Computed values

Crystal	System	Method	Remark	Result
hydroxylated monoclinic HfO2(001), with 7.6 bridging OH per nm²	reaction O-Hf(NMe2)3* + H2O → O-Hf(NMe2)2(OH)* + HNMe2 (co-reactant's ligand exchange; following O-H* + Hf(NMe2)4 → O-Hf(NMe2)3* + HNMe2; the grafted Hf is bonded to two O and one OH of the surface), 1.06 nm² cell	ωB97M-V//r²SCAN+rVV10	r2SCAN+rVV10 missed its lab check on barriers; the path ends above the lowest product, and the step's own rise may be far lower	energetic span of the reaction path, desorption included (largest rise from any state to a later one) 1.08 eV
α-cristobalite SiO2(101) with 4.9 single silanols per nm²	reaction O-Sb(NMe2)2* + H2O → O-Sb(NMe2)(OH)* + HNMe2 (co-reactant's ligand exchange; following O-H* + Sb(NMe2)3 → O-Sb(NMe2)2* + HNMe2; the grafted Sb is bonded to one O of the surface), 1.63 nm² cell	HSE06-D3(BJ)//r²SCAN+rVV10	r2SCAN+rVV10 missed its lab check on barriers; a higher saddle may lie on the way; other bonds change too; the saddle covers only a later part of the step	energetic span of the reaction path, desorption included (largest rise from any state to a later one) 0.48 eV
outward migration of H at the tetragonal MoSi2(110) surface with mixed Mo/Si termination	H areal density 1.9 nm⁻², from the energetically preferred site 2.15–4.3 Å below the surface to that in the top 2.15 Å	BEEF-vdW on rescaled rev-vdW-DF2 geometries	not checked against measurements	overall barrier height excluding zero-point energy 0.45 eV
germanium (100)-(2×1) with a single hydrogen on each dimer atom	etch step (*Ge)GeBr3 + Br(g) → *Ge• + GeBr4(g) (Br• breaking the last Ge-Ge back bond; once the site has reacted with 2 HBr), A = 1.28 nm² per surface cell	rev-vdW-DF2//r²SCAN+rVV10	r2SCAN+rVV10 missed its lab check on barriers; a barrierless path may exist; a structure isn't fully relaxed; its electronic state is in doubt; semilocal DFT tends to lower or remove radicals' barriers	effective barrier including desorption, defined as the largest rise from any state to a later state 0.45 eV
penetration of atomic fluorine into the silicon-terminated (021) surface of ZrSi2	unit-cell axes c < a < b, F (1.6 nm⁻²), minimum-energy surface site to minimum-energy site at most 2.58 Å deep	r²SCAN+rVV10 on rescaled rev-vdW-DF2 geometries	not checked against measurements	overall barrier height excluding zero-point energy 2.89 eV
bixbyite-structure Y2O3(111) after fluorination, 9.3 F·nm⁻²	etch step *YF3 + *O + HF(g) + HF(g) → *YF3-F + *O-H + HF(g) (HF splitting its H-F bond over YF3 and O, with a second HF as the proton's relay), 1.94 nm² slab model	HSE06-D3(BJ)//r²SCAN+rVV10	not checked against measurements; a better way to the gas may need less; the surface has many forms, and lower ones may exist	overall reaction barrier, taken as the greatest climb from any state to a later one on the energy profile including desorption 1.47 eV
penetration of atomic carbon into the aluminum-terminated (110) surface of Al3Ta	1.4 C/nm², most stable site at depth ≤ 2.15 Å → most stable site at 2.15–5 Å depth	RPBE on rescaled rev-vdW-DF2 geometries	not checked against measurements; a whole plane shifted sideways, so it may depend on the slab's size; a lower route may have been missed	overall barrier height excluding zero-point energy 2.49 eV
fluorinated (010)-oriented beta-phase Ga2O3, fluorine areal density 11.6×10¹⁴ cm⁻²	ligand transfer F* + PCl3 → Cl* + PFCl2, which hands Cl to a top Ga atom (originally bonded to 3 F and 2 O), A = 1.37 nm² per surface cell	ωB97M-V//r²SCAN+rVV10	r2SCAN+rVV10 missed its lab check on barriers; a more strongly bound state lies off this path; the surface is metastable, as it has a lower form	effective barrier including desorption, defined as the largest rise from any state to a later state 0.71 eV
upward diffusion of subsurface nitrogen at the Si/Ti-terminated (0001) facet of Ti5Si3	N areal density 2.1 nm⁻², from the energetically preferred site 2.15–4.3 Å below the surface to that in the top 2.15 Å	rev-vdW-DF2	not checked against measurements	overall barrier height excluding zero-point energy 3.29 eV; ZPE correction to the activation energy -0.02 eV; rate prefactor ν at 300 °C 7.8e+12 s⁻¹
outward migration of atomic boron at the silicon-terminated (011) surface of PtSi	lattice setting b < a < c, 1.3 × 10¹⁴ B atoms/cm², initial state the most stable site at depth ≤ 2.37 Å, final state the most stable surface site	r²SCAN+rVV10 on rescaled rev-vdW-DF2 geometries	not checked against measurements; a host atom moved far off its site; a lower route may have been missed; the saddle leads to a state with a displaced host atom	overall barrier height excluding zero-point energy 0.79 eV
outward diffusion of P at the Si-terminated IrSi(011) surface	axes b < a < c, 1.3 P atoms/nm², from its most stable site up to 2.15 Å deep to that on the surface	rev-vdW-DF2	not checked against measurements; a host atom moved far off its site; metastable, as a structure with a displaced host atom lies over 1 eV lower; a lower route may have been missed; the saddle leads to a state with a displaced host atom	overall barrier height excluding zero-point energy 0.22 eV; ZPE correction to the activation energy -0.02 eV; rate prefactor ν at 300 °C 6.1e+12 s⁻¹
Ta(110) with 3.3 F per nm² on its terrace	etch step *TaOF + *F → TaOF2(g) (the Ta is an adatom, and takes F from the terrace), 1.23 nm² cell	r²SCAN+rVV10	not checked against measurements; the open-shell product is less sure	effective barrier including desorption, defined as the largest rise from any state to a later state 5.26 eV
upward diffusion of subsurface carbon at the Al/Ru-terminated (110) facet of RuAl	C coverage 1.3 nm⁻², lowest-energy subsurface site (depth ≤ 2.15 Å) → lowest-energy adsorption site	RPBE on rescaled rev-vdW-DF2 geometries	not checked against measurements	overall barrier height excluding zero-point energy 0.56 eV
inward diffusion of H at the Ru(10-11) surface	the most weakly bound atom of an adsorbed layer of 10.6 H atoms/nm² (7 per cell), with the others left on the surface, from its most stable site up to 2.15 Å deep to that 2.15 to 4.3 Å deep	BEEF-vdW on rescaled rev-vdW-DF2 geometries	not checked against measurements	overall barrier height excluding zero-point energy 0.68 eV
outward hydrogen transport at the (110)-oriented molybdenum surface	surface coverage of 10.7 H atoms per nm², 6 per supercell, most weakly adsorbed atom going from its most favorable site no deeper than 2.15 Å to its most favorable surface site, the rest left on the surface	BEEF-vdW on rescaled rev-vdW-DF2 geometries	not checked against measurements; the saddle leads to a state with another adatom moved	overall barrier height excluding zero-point energy 0.02 eV
hydroxylated α-Al2O3(0001), with 15.3 bridging OH per nm²	reaction O-H* + SiMe3(OEt) → O-SiMe3* + EtOH (first ligand exchange), 1.37 nm² cell	HSE06-D3(BJ)//r²SCAN+rVV10	r2SCAN+rVV10 missed its lab check on barriers; the path ends above the lowest product, and the step's own rise may be far lower	energetic span of the reaction path, desorption included (largest rise from any state to a later one) 2.37 eV
outward diffusive transport of carbon at the stepped (211)-oriented Rh surface	C coverage 1.4 nm⁻², lowest-energy subsurface site (depth ≤ 2.15 Å) → lowest-energy adsorption site	r²SCAN+rVV10 on rescaled rev-vdW-DF2 geometries	the same calculation in rev-vdW-DF2 missed its lab check; the slab may have a lower magnetic state	overall barrier height excluding zero-point energy 0.79 eV
hydroxylated wurtzite ZnO(0001), with 5.6 bridging OH per nm²	reaction O-H* + SiCl4 → O-SiCl3* + HCl (first ligand exchange), lateral cell size 1.08 nm²	rev-vdW-DF2//r²SCAN+rVV10	r2SCAN+rVV10 missed its lab check on barriers; other bonds change too; the polar slab has an unscreened field; the products lie above the transition state; the saddle covers only part of the step	overall barrier for reaction and desorption, taken as the largest uphill energy difference from any earlier to any later state 1.25 eV
OH-terminated amorphous Ta2O5 (4.7 OH/nm²)	reaction O-Zr(NEtMe)3* + H2O → O-Zr(NEtMe)2(OH)* + HNEtMe (co-reactant's ligand exchange; following O-H* + Zr(NEtMe)4 → O-Zr(NEtMe)3* + HNEtMe; the grafted Zr is bonded to one O and one OH of the surface), lateral cell area of 1.27 nm²	rev-vdW-DF2//r²SCAN+rVV10	r2SCAN+rVV10 missed its lab check on barriers; a barrierless path may exist; a higher saddle may lie on the way; a lower path may exist; one patch of a glass that a learned potential made; other bonds change too; the path ends above the lowest product, and the step's own rise may be far lower; the saddle covers only a later part of the step	energetic span of the reaction path, desorption included (largest rise from any state to a later one) 0.90 eV
Si(100) (2×1) surface with two H per dimer, one on each dimer atom	reaction Si-H* + FeCp2 → Si-Fe(C5H5)* + CpH (ligand exchange on a hydrogen-ended surface), lateral cell area of 1.18 nm²	RPBE//r²SCAN+rVV10	not checked against measurements; a spin crossing wasn't calculated; its electronic state is in doubt	energetic span of the reaction path, desorption included (largest rise from any state to a later one) 2.97 eV
inward diffusion of O at the Ni/Si-terminated NiSi(010) surface	axes b < a < c, the most weakly bound atom of an adsorbed layer of 10.4 O atoms/nm² (6 per cell), with the others left on the surface, from its most stable site up to 2.15 Å deep to that 2.15 to 4.3 Å deep	rev-vdW-DF2	not checked against measurements; a whole plane shifted sideways, so it may depend on the slab's size; metastable, as a structure with another adatom moved lies lower	overall barrier height excluding zero-point energy 2.00 eV; ZPE correction to the activation energy -0.02 eV; rate prefactor ν at 300 °C 5.9e+12 s⁻¹
near-surface diffusion of N deeper into Al/Ni-terminated NiAl(110)	N coverage 10.0 nm⁻² (7 per cell), least strongly bound atom, lowest-energy subsurface site at depth ≤ 2.15 Å → lowest-energy site at depth 2.15–4.3 Å, others stay on the surface	rev-vdW-DF2	not checked against measurements; the layer reconstructs the surface, and other reconstructions may be lower	overall barrier height excluding zero-point energy 0.38 eV; ZPE correction to the activation energy -0.02 eV; rate prefactor ν at 300 °C 7.3e+12 s⁻¹
inward diffusion of N on ferromagnetic Co (0001)	10.5 N/nm² (5/cell), weakest-bound adatom, surface → subsurface (≤ 2.15 Å deep), most stable site of each, rest on the surface	r²SCAN+rVV10 on rescaled rev-vdW-DF2 geometries	not checked against measurements; a lower route may have been missed	overall barrier height excluding zero-point energy 1.03 eV
O migration toward the surface in the N-terminated ε-phase TaN(10-11) slab	O coverage 1.2 nm⁻², lowest-energy subsurface site (depth ≤ 2.15 Å) → lowest-energy adsorption site	rev-vdW-DF2	not checked against measurements; metastable, as a structure with a displaced host atom lies lower	overall barrier height excluding zero-point energy 0.17 eV; ZPE correction to the activation energy -0.02 eV; rate prefactor ν at 300 °C 7.7e+12 s⁻¹